Compound	Symmetry	Case	Theory	Remark	Result
Ce2NiRh5B2	I4/mmm, #139	-	PBEsol+SOC	-	density of states within about 0.2 eV of the Fermi level 1.698 states/eV per atom; largest spin moment on one atom 0.346 μB; largest orbital moment on one atom, in size 0.417 μB
Fe2WCSn	P4/mmm, #123	+2% biaxial (001) strain at constant perpendicular cell length	r2SCAN+rVV10	-	density of states within about 0.2 eV of the Fermi level 0.554 states/eV per atom; spin polarisation near the Fermi level -74.73 %; largest spin moment on one atom 2.294 μB; orbital moment of the most magnetic element 0.087 μB; energy relative to the unstrained cell 15.19 meV/atom; mean in-plane stress, positive in tension 8.734 GPa
V5S4	I4/m, #87	[001] axis strained uniaxially by +0.5%	MS-B86bl	-	density of states within about 0.2 eV of the Fermi level 0.611 states/eV per atom
Ni2AgSn	Ama2, #40	at 6 gigapascals	DFT (r2SCAN)	-	density of states within about 0.2 eV of the Fermi level 0.582 states/eV per atom
MoRuSi	P-6m2	-	r2SCAN+rVV10	-	density of states within about 0.2 eV of the Fermi level 0.343 states/eV per atom; mean Fermi velocity 5.621 10⁵ m/s
Ba4Pd	Pm-3m	on the lattice of Ba4Ni	hybrid DFT (HSE06)	-	density of states within about 0.2 eV of the Fermi level 0.728 states/eV per atom; shear modulus (Hill average) 8.83 GPa; Young's modulus (Hill average) 22.48 GPa; elastic constant C11 28.36 GPa; elastic constant C12 10.56 GPa; elastic constant C44 8.78 GPa
La6In2C	Fm-3m, #225	-	DFT (r2SCAN)	-	density of states within about 0.2 eV of the Fermi level 0.976 states/eV per atom
Cs2TaBr6	Fm-3m, #225	-	BEEF-vdW	-	density of states within about 0.2 eV of the Fermi level 1.368 states/eV per atom; shear modulus (Hill average) 4.87 GPa; Young's modulus (Hill average) 12.50 GPa; elastic constant C11 13.90 GPa; elastic constant C12 7.53 GPa; elastic constant C44 6.47 GPa
CV2	P-3m1, #164	ε_biax = +1% in the (11-20) plane	hybrid DFT (HSE06)	doubtful: the average over energy may be far from the value at the Fermi level itself, and can even change the other way	density of states within about 0.2 eV of the Fermi level 0.311 states/eV per atom
Sc4P3S	Cmmm, #65	-	vdW-DF-C09	-	density of states within about 0.2 eV of the Fermi level 0.212 states/eV per atom
Mn3AlB4	Pmmm, #47	ε_biax = -1% in the (001) plane	DFT (PBEsol)	-	density of states within about 0.2 eV of the Fermi level 0.426 states/eV per atom; spin polarisation near the Fermi level 12.21 %; largest spin moment on one atom 1.589 μB; magnetocrystalline anisotropy (positive for an easy axis) 0.018 meV/atom; magnetocrystalline anisotropy per volume (positive for an easy axis) 0.356 MJ/m³; orbital moment of the most magnetic element -0.005 μB
SrAu2Ga2	Fddd, #70	-	LAK	-	density of states within about 0.2 eV of the Fermi level 0.444 states/eV per atom
AuSi4Sb2	C2/m, #12	+2% biaxial (001) strain at constant perpendicular cell length	r2SCAN+SOC	-	density of states within about 0.2 eV of the Fermi level 0.333 states/eV per atom
Zr2Mo3Ni	R-3m, #166	-	rVV10	-	density of states within about 0.2 eV of the Fermi level 1.154 states/eV per atom
W8Pt	I4/mmm	-	GAM	-	density of states within about 0.2 eV of the Fermi level 0.753 states/eV per atom
Ta2NbSiC4	P3m1, #156	-	MS-B86bl	-	density of states within about 0.2 eV of the Fermi level 0.464 states/eV per atom